First-principles data

formula  case  theory  remark  result
the reaction Al(C2H5)Cl* → Al(C2H5)* + Cl* on Al-terminated NiAl(100)  -  harmonic transition-state theory on optB88-vdW//rev-vdW-DF2  the same calculation in rev-vdW-DF2 missed its lab check on barriers  200 °C forward rate constant, log10(k/s⁻¹) 11.7; 300 °C forward rate constant, log10(k/s⁻¹) 11.9; 400 °C forward rate constant, log10(k/s⁻¹) 12.0; log10 k_b (s⁻¹ per site, unit coverages) at 300 °C 7.3
CH3N(CH3)CH2CH2NCH2* → CH3N(CH3)CH2CH2NCH* + H* on the Al-terminated Ni2Al3(10-11) surface  -  harmonic transition-state theory on optB88-vdW//rev-vdW-DF2  the same calculation in rev-vdW-DF2 missed its lab check on barriers  200 °C forward rate constant, log10(k/s⁻¹) 6.8; 300 °C forward rate constant, log10(k/s⁻¹) 7.9; 400 °C forward rate constant, log10(k/s⁻¹) 8.7; log10 k_b (s⁻¹ per site, unit coverages) at 300 °C 4.5; log₁₀ of the surface reaction probability per collision from the gas phase at 300 °C 0.0
dissociation of adsorbed SiH2I2 into adsorbed SiHI2 and H on CO-precovered Co/Si-terminated CoSi(100) (3.4 CO/nm²)  slab cell with a surface area of 1.17 nm²  harmonic transition-state theory on optB88-vdW//rev-vdW-DF2  the same calculation in rev-vdW-DF2 missed its lab check on clean surfaces' barriers; an adsorbed state may be short-lived  200 °C forward rate constant, log10(k/s⁻¹) 10.7; 300 °C forward rate constant, log10(k/s⁻¹) 11.1; 400 °C forward rate constant, log10(k/s⁻¹) 11.5
the reaction SiH2Cl2* → SiH2Cl* + Cl* on Si-terminated Mo3Si(110) precovered with 3.0 CO per nm²  1.35 nm² cell  harmonic transition-state theory on RPBE//rev-vdW-DF2  an adsorbed state may be short-lived; it may split as it lands  200 °C forward rate constant, log10(k/s⁻¹) 8.6; 300 °C forward rate constant, log10(k/s⁻¹) 9.3; 400 °C forward rate constant, log10(k/s⁻¹) 9.8
reaction Rh(cyclo[CH2CHCHCHCHCH])(MeCp)* → Rh(MeCp)* + cyclo[CH2CHCHCHCHCH]* on Rh(100)  -  harmonic transition-state theory on RPBE//rev-vdW-DF2  a bond is so stretched that an adsorbate may be little more than its pieces; the barrier may be too low, as DFT didn't follow the whole path  200 °C forward rate constant, log10(k/s⁻¹) 6.8; 300 °C forward rate constant, log10(k/s⁻¹) 7.8; 400 °C forward rate constant, log10(k/s⁻¹) 8.5
reaction Mo(PhEt)2* → Mo(cyclo[C(CHCH3)CHCHCHCHCH])(PhEt)* + H* on Mo(110) precovered with 4.6 H per nm²  1.75 nm² cell, PhEt: ethylbenzene  harmonic transition-state theory on RPBE//rev-vdW-DF2  may be too fast, as any rise to the separated fragments isn't counted; the reactant is unbound in this method, so this means little  200 °C forward rate constant, log10(k/s⁻¹) 9.2; 300 °C forward rate constant, log10(k/s⁻¹) 9.9; 400 °C forward rate constant, log10(k/s⁻¹) 10.5
reaction ZrF4* + Si* → ZrF3* + SiF* on Si-terminated ZrSi2(021) (axes c < a < b)  -  harmonic transition-state theory on r²SCAN+rVV10//rev-vdW-DF2  the same calculation in rev-vdW-DF2 missed its lab check on barriers; the saddle is only one stage's, and another may be higher; DFT didn't follow the whole path  log10 of the forward reaction rate per site in s⁻¹ at unit coverages and 200 °C 5.9; log10 of the forward reaction rate per site in s⁻¹ at unit coverages and 300 °C 7.3; log10 of the forward reaction rate per site in s⁻¹ at unit coverages and 400 °C 8.4; log10 k_b (s⁻¹ per site, unit coverages) at 300 °C 4.9
reaction Ru(CH2CHCHCH2)(PhEt)* → Ru(CH2CHCHCH2)* + PhEt* on Ru(0001) precovered with 10.1 H per nm²  1.59 nm² cell, PhEt: ethylbenzene  harmonic transition-state theory on rev-vdW-DF2  this method missed its lab check on clean surfaces' barriers; an adsorbate's ring lies on the surface, and has nearly left its metal; the search may have missed a lower arrangement of the layer; may be too fast, as any rise to the separated fragments isn't counted  200 °C forward rate constant, log10(k/s⁻¹) 11.7; 300 °C forward rate constant, log10(k/s⁻¹) 12.0; 400 °C forward rate constant, log10(k/s⁻¹) 12.3
adsorbed SiF + adsorbed H → adsorbed HF + adsorbed Si over Pt(111)  -  harmonic transition-state theory on RPBE//rev-vdW-DF2  -  log10 of the forward reaction rate per site in s⁻¹ at unit coverages and 200 °C -9.4; log10 of the forward reaction rate per site in s⁻¹ at unit coverages and 300 °C -5.5; log10 of the forward reaction rate per site in s⁻¹ at unit coverages and 400 °C -2.7; log10 k_b (s⁻¹ per site, unit coverages) at 300 °C 8.5
surface reaction SiH2I2(ads) → SiHI2(ads) + H(ads) on Ni/Si-terminated NiSi(111) initially covered with 5.2 I adatoms per nm²  slab cell with a surface area of 1.16 nm²  harmonic transition-state theory on r²SCAN+rVV10//rev-vdW-DF2  the same calculation in rev-vdW-DF2 missed its lab check on clean surfaces' barriers; it may split as it lands; the layer rearranges into a higher form than its reference, and a lower one may exist  200 °C forward rate constant, log10(k/s⁻¹) 4.1; 300 °C forward rate constant, log10(k/s⁻¹) 5.5; 400 °C forward rate constant, log10(k/s⁻¹) 6.5
reaction Hf(N(CH3)2)(NH3)(Cp)* → Hf(NH3)(Cp)* + N(CH3)2* on Hf/N-terminated HfN(100)  -  harmonic transition-state theory on optB88-vdW//rev-vdW-DF2  the same calculation in rev-vdW-DF2 missed its lab check on barriers  200 °C forward rate constant, log10(k/s⁻¹) 2.9; 300 °C forward rate constant, log10(k/s⁻¹) 4.9; 400 °C forward rate constant, log10(k/s⁻¹) 6.3; log10 k_b (s⁻¹ per site, unit coverages) at 300 °C 6.3
elementary step SiCH3* → CH3* + Si* on the Si-terminated (110) surface of Mo5Si3  -  harmonic transition-state theory on optB88-vdW//rev-vdW-DF2  the same calculation in rev-vdW-DF2 missed its lab check on barriers; a much lower path may exist  200 °C forward rate constant, log10(k/s⁻¹) -3.5; 300 °C forward rate constant, log10(k/s⁻¹) -0.8; 400 °C forward rate constant, log10(k/s⁻¹) 1.2; log10 k_b (s⁻¹ per site, unit coverages) at 300 °C 5.4
reaction TaH3Cp2* + H* → TaH2Cp2* + H2* on N-terminated ε-TaN(10-11)  -  harmonic transition-state theory on optB88-vdW//rev-vdW-DF2  the same calculation in rev-vdW-DF2 missed its lab check on barriers; an adsorbate's ring lies on the surface, and has nearly left its metal; the barrier may be far too high, as the path may not begin at the reactant's lowest pose; no saddle, and the path may rise further; a reactant or product has no intact minimum  log10 of the forward reaction rate per site in s⁻¹ at unit coverages and 200 °C -16.0; log10 of the forward reaction rate per site in s⁻¹ at unit coverages and 300 °C -10.6; log10 of the forward reaction rate per site in s⁻¹ at unit coverages and 400 °C -6.8
elementary step AlI* → Al* + I* on the mixed Al/Co-terminated CoAl(110) surface bearing 5.5 pre-adsorbed P per nm²  slab cell with a surface area of 0.91 nm²  harmonic transition-state theory on RPBE//rev-vdW-DF2  the program warned about an electronic state  200 °C forward rate constant, log10(k/s⁻¹) -2.3; 300 °C forward rate constant, log10(k/s⁻¹) 0.2; 400 °C forward rate constant, log10(k/s⁻¹) 2.0
the reaction Ir(cod)(Cp)* + O* → Ir(Cp)* + cyclo[CH(O)CH2CH2CHCHCH2CH2CH]* on Ir(211)  cod: 1,5-cyclooctadiene  harmonic transition-state theory on rev-vdW-DF2  this method missed its lab check on barriers; an adsorbate's ring lies on the surface, and has nearly left its metal; the saddle is only one stage's, and another may be higher; the barrier may be far too high, as the path may not begin at the reactant's lowest pose; DFT didn't follow the whole path  log10 of the forward reaction rate per site in s⁻¹ at unit coverages and 200 °C -22.5; log10 of the forward reaction rate per site in s⁻¹ at unit coverages and 300 °C -16.4; log10 of the forward reaction rate per site in s⁻¹ at unit coverages and 400 °C -12.2
the reaction TiF4* → TiF3* + F* on Si-terminated C54-TiSi2(111) precovered with 10.3 Cl per nm²  1.36 nm² cell  harmonic transition-state theory on RPBE//rev-vdW-DF2  the surface itself rearranges; the layer rearranges into a lower form than its reference; counts from the reactant's rearranged layer; the top may be too high, as its layer is in a higher form than the reactant's; may include a further rebuilding of the surface; a lower path, on which other bonds change too, may exist; only an estimate, as no saddle converged; may be too fast, as any rise to the separated fragments isn't counted; the reactant is unbound in this method, so this means little  200 °C forward rate constant, log10(k/s⁻¹) -27.2; 300 °C forward rate constant, log10(k/s⁻¹) -20.5; 400 °C forward rate constant, log10(k/s⁻¹) -15.8
decomposition of SiHCl3* to SiHCl2* + Cl* on Ru/Si-terminated RuSi(110) in the CsCl structure type, preloaded with 14.4 Si/nm²  slab cell with a surface area of 0.97 nm²  harmonic transition-state theory on RPBE//rev-vdW-DF2  the surface itself rearranges; the reactant is unbound in this method, so this means little  200 °C forward rate constant, log10(k/s⁻¹) 2.0; 300 °C forward rate constant, log10(k/s⁻¹) 3.8; 400 °C forward rate constant, log10(k/s⁻¹) 5.1
the reaction (Cp)* → cyclo[CCHCHCHCH]* + H* on Si-terminated NiSi2(111) precovered with 7.8 O per nm²  1.15 nm² cell  harmonic transition-state theory on r²SCAN+rVV10//rev-vdW-DF2  the same calculation in rev-vdW-DF2 missed its lab check on clean surfaces' barriers; the surface itself rearranges; the layer rearranges into a lower form than its reference; the layer has a lower arrangement that the search missed; counts from the reactant's rearranged layer; the search may have missed a lower arrangement of the layer; may include a further rebuilding of the surface; may be too fast, as any rise to the separated fragments isn't counted  200 °C forward rate constant, log10(k/s⁻¹) -3.6; 300 °C forward rate constant, log10(k/s⁻¹) -0.6; 400 °C forward rate constant, log10(k/s⁻¹) 1.5
reaction Al(hfac)* → Al* + hfac* on Cu(111)  hfac: hexafluoroacetylacetonate  harmonic transition-state theory on optB88-vdW//rev-vdW-DF2  the same calculation in rev-vdW-DF2 missed its lab check on barriers  200 °C forward rate constant, log10(k/s⁻¹) -8.3; 300 °C forward rate constant, log10(k/s⁻¹) -4.3; 400 °C forward rate constant, log10(k/s⁻¹) -1.5; log10 k_b (s⁻¹ per site, unit coverages) at 300 °C 13.1
Ta–I bond cleavage in TaI* on Al-terminated Al3Ta(110) precovered to 9.3 C per nm²  slab cell with a surface area of 1.4 nm²  harmonic transition-state theory on rev-vdW-DF2  this method missed its lab check on clean surfaces' barriers; the surface itself rearranges; the layer rearranges into a lower form than its reference; the layer has a lower arrangement that the search missed; counts from the reactant's rearranged layer; the search may have missed a lower arrangement of the layer; may include a further rebuilding of the surface  200 °C forward rate constant, log10(k/s⁻¹) 6.2; 300 °C forward rate constant, log10(k/s⁻¹) 7.3; 400 °C forward rate constant, log10(k/s⁻¹) 8.1
reaction Al(CH3)3* → Al(CH3)2* + CH3* on Al/Rh-terminated RhAl(110) precovered with 11.9 F per nm²  slab cell with a surface area of 1.01 nm²  harmonic transition-state theory on r²SCAN+rVV10//rev-vdW-DF2  the same calculation in rev-vdW-DF2 missed its lab check on clean surfaces' barriers; the surface itself rearranges; the layer rearranges into a lower form than its reference; an adsorbed state may be short-lived; it may split as it lands; the layer has a lower arrangement that the search missed; the saddle has no imaginary mode on a rigid slab; counts from the reactant's rearranged layer; may include a further rebuilding of the surface; may be too fast, as any rise to the separated fragments isn't counted  200 °C forward rate constant, log10(k/s⁻¹) 11.0; 300 °C forward rate constant, log10(k/s⁻¹) 11.2; 400 °C forward rate constant, log10(k/s⁻¹) 11.4
the reaction CH3N(CH3)CH2CH(O)N(CH3)CH3* → CH3N(CH3)CH2CHN(CH3)CH3* + O* on Co(0001)  -  harmonic transition-state theory on RPBE//rev-vdW-DF2  -  200 °C forward rate constant, log10(k/s⁻¹) 8.3; 300 °C forward rate constant, log10(k/s⁻¹) 9.2; 400 °C forward rate constant, log10(k/s⁻¹) 9.9; log10 k_b (s⁻¹ per site, unit coverages) at 300 °C 10.2
reaction AlH(Cp)* → AlH* + (Cp)* on Al/Ru-terminated RuAl(110)  -  harmonic transition-state theory on optB88-vdW//rev-vdW-DF2  the same calculation in rev-vdW-DF2 missed its lab check on barriers; an adsorbate's ring lies on the surface, and has nearly left its metal  200 °C forward rate constant, log10(k/s⁻¹) 9.2; 300 °C forward rate constant, log10(k/s⁻¹) 10.1; 400 °C forward rate constant, log10(k/s⁻¹) 10.7
reaction Sc(acac)3* → Sc(acac)2* + acac* on Al/Sc-terminated Al3Sc(111) precovered with 4.9 CH3 per nm²  2.03 nm² cell, acac: acetylacetonate  harmonic transition-state theory on optB88-vdW//rev-vdW-DF2  the same calculation in rev-vdW-DF2 missed its lab check on clean surfaces' barriers; DFT didn't follow the whole path; may be too fast, as any rise to the separated fragments isn't counted  200 °C forward rate constant, log10(k/s⁻¹) 3.2; 300 °C forward rate constant, log10(k/s⁻¹) 5.0; 400 °C forward rate constant, log10(k/s⁻¹) 6.2; log10 γ (reaction probability per gas-phase collision with the surface, no blocking by the layer, 300 °C) -1.9